Calculated properties

compound; space group; system; functional; remark; result
PtGaSi; F-43m; -; r²SCAN; -; computed band gap 0.00 eV
rhombohedral Sn₂GePb₂; R3̄m; -; GGA-PBEsol; -; "density of states within about 0.2 eV of the Fermi level 0.212 states/eV per atom; shear modulus (Hill average) 15.99 GPa; Young's modulus (Hill average) 42.17 GPa; elastic constant C11 61.37 GPa; elastic constant C12 25.18 GPa; elastic constant C13 26.64 GPa"
cubic HfPt₃; Pm3̄m; using the VPt₃ cell parameters; BEEF-vdW; -; density of states within about 0.2 eV of the Fermi level 0.070 states/eV per atom
tetragonal HfTiMnCo; P4mm; -; HSE03; -; "density of states within about 0.2 eV of the Fermi level 0.303 states/eV per atom; mean Fermi velocity 3.462 10⁵ m/s"
tetragonal In₂GaP₃; I4̄m2; at 2 gigapascals; r²SCANh; -; computed band gap 1.89 eV
hexagonal VO₃; P6₃22; -; HSE; -; "density of states within about 0.2 eV of the Fermi level 0.159 states/eV per atom; spin polarisation near the Fermi level -100 %; largest spin moment on one atom 0.448 μB"
orthorhombic YGaTe₃; Cmc2₁; -; rVV10; -; "shear modulus (Hill average) 11.81 GPa; Young's modulus (Hill average) 30.95 GPa; Poisson's ratio (Hill average) 0.310"
tetragonal K₂MgGeTe₄; I4̄2m; -; GGA-PBEsol; -; volume 31.9 Å³/atom
tetragonal Lu₁₀CuAu; I4/mmm; uniaxial ε_[001] = +2.4%, ε_⊥ = 0; PET-OMAD-S (machine-learned potential); -; "energy relative to the unstrained cell 3.108 meV/atom; uniaxial stress, positive in tension 1.668 GPa"
monoclinic Pb₄Be₂S₃Se₃; C2/m; -; WC; -; mean electron effective mass 0.23 m_e
trigonal In₂AlN₃; P3m1; at 5 gigapascals; GGA-PBEsol; without LO-TO splitting; highest zone-center phonon frequency 763 cm-1
monoclinic In₂AlGaSbAs₃; Cm; -; GGA-PBEsol; without LO-TO splitting; highest zone-center phonon frequency 328 cm-1